SnSi5Ge6 (space group P3m1), -3% biaxial strain in the (0001) plane by SevenNet-l3i5 (machine-learned potential) → volume per atom 22.3 A^3/atom
ScP₂S₄I (space group P4/mmm), at 1.5 GPa by PET-MAD-S 1.6 (machine-learned potential) → volume per atom 24.0 A^3/atom
yttrium scandium aluminum nitride (Y₂ScAlN₄) (space group I4/mmm) by PBE → volume per atom 12.7 A^3/atom
CdZnTe2 (space group P-4m2) by revPBE+D3(BJ) → volume per atom 30.8 A^3/atom
intermetallic RhCu₃ (space group Cmmm), +0.75% biaxial strain in the (001) plane by PBEsol → volume per atom 12.1 A^3/atom
Cd2CuO3 (space group Immm) by PBE → volume per atom 12.7 A^3/atom
2H-WSSe (space group P63mc) by optB88-vdW → volume per atom 19.7 A^3/atom
tin silicide (Sn₂Si₃) (space group C2/m) by LDA → volume per atom 24.2 A^3/atom
Cs4Ti2S5 (space group Cm) by PBEsol → volume per atom 39.4 A^3/atom
Na3GdBr6 (space group R3), +1.5% uniaxial strain along [0001] by PET-OMat-S (machine-learned potential) → volume per atom 32.7 A^3/atom
WMoS2Se2 (space group P-6m2), +0.5% biaxial strain in the (0001) plane by rev-vdW-DF2 → volume per atom 19.7 A^3/atom
LuAP (space group P6₃/mmc) by PBE → volume per atom 11.4 A^3/atom
indium gallium aluminum antimonide (InGaAl₂Sb₄) (space group P4̄2m) by PBEsol → volume per atom 30.2 A^3/atom
tantalum niobium oxide (TaNbO₅) (space group C2/m), -1% uniaxial strain along [010] by PBE → volume per atom 14.0 A^3/atom
In2Ga3B3N8 (space group Pm) by PET-OMAD-S (machine-learned potential) → volume per atom 10.1 A^3/atom
4H-tin disulfide (space group P6₃mc) by LDA → volume per atom 21.6 A^3/atom